CH3OH* → CH3O* + H* on Cp-precovered Ru(0001) (1.9 Cp/nm²), simulation cell of 1.59 nm² in the surface plane / rev-vdW-DF2 / O-H distance in the transition state (breaking bond) 1.40 Å / magnitude of the transition state's imaginary frequency (rigid slab) 1086 cm-1 / net Bader charge on the adsorbate in the transition state -0.39 e / zero-point correction to the forward barrier -0.23 eV